Simulation summary

Task: estimate the PET-MAD-S 1.6 (machine-learned potential) result for monoclinic Cd2Cs2SPo2 (C2/m).
Answer: heat of formation -0.9 eV atom⁻¹

Q: What does MACE-MPA-0 (machine-learned potential) give for BaZrNb2O8 (P-3m1)?
A: The heat of formation is -3.0 eV atom⁻¹.

Q: What does PET-OMat-S (machine-learned potential) give for monoclinic InHgCuTe3 (Cm)?
A: The heat of formation is -0.2 eV atom⁻¹.

Task: estimate the rVV10 result for monoclinic RhBiBr6 (C2).
Answer: heat of formation -0.8 eV atom⁻¹